Q: What does GGA-PBEsol give for DyTaO4 (space group P2/c) (remark: not the ground state)?
A: The maximum local spin moment is 4.853 μ_B.

Task: estimate the SCAN result for Ag₂In (space group Amm2, No. 38).
Answer: density of states within about 0.2 eV of the Fermi energy 0.287 states/eV per atom